DFT results

Li2PtCd (No. 216) by PBE => elastic constant C44 33.53 GPa, Poisson's ratio (Hill average) 0.416
TaW7 (No. 10), uniaxial strain ε = -2.25% along [001] by PBEsol => volume 16 Å³ per atom
TiVO4 (Cmmm), -0.5% uniaxial strain along [001] by PBE => density of states within about 0.2 eV of the Fermi level 0.449 states/eV per atom, spin polarisation near the Fermi level 99.77 %, largest spin moment on one atom 1.084 μB
ZrTi3O8 (P-4m2) by GFN1-xTB (tight binding) => calculated band gap 1.6 eV
Cd6Se5Te (No. 8) by MACE-MPA-0 (machine-learned potential) => formation energy -0.6 eV per atom
Hf2CN (C2/m), R-3m order by PET-OMat-S (machine-learned potential) => energy relative to the C2/m order -6.594 meV/atom
AsBiO4 (Cmcm) by PBE => transverse speed of sound in a polycrystal 2.117 km/s, elastic Debye temperature 276.9 K
CoTiNi2Ge4 (Pm), +3% biaxial strain in the (100) plane by PBE+SOC => density of states within about 0.2 eV of the Fermi level 0.493 states/eV per atom